Simulation summary

According to DFT (r2SCAN), EuNi9In2 (space group P4/mbm) has a bulk modulus of 144 GPa.

At the DFT (r2SCAN) level, Ba3ZnRuIrO9 (space group P-3m1) shows a bulk modulus of 119 GPa.

At the DFT (r2SCAN) level, BaIrAl2 (space group R-3m) shows a bulk modulus of 70 GPa.

According to DFT (r2SCAN), Mg2Pd2In3 (space group C2/m) has a bulk modulus of 77 GPa.

According to DFT (r2SCAN), Mn2Co2Al7 (space group C2/m) has a bulk modulus of 122 GPa.

According to DFT (r2SCAN), MgHfIn2 (space group P4/mmm) has a bulk modulus of 82 GPa.

At the r2SCAN+U level, Rb2NaMn3F12 (space group P-1) shows a bulk modulus of 35 GPa.

At the DFT (r2SCAN) level, Y2Mo4O15 (space group P21/c) shows a bulk modulus of 47 GPa.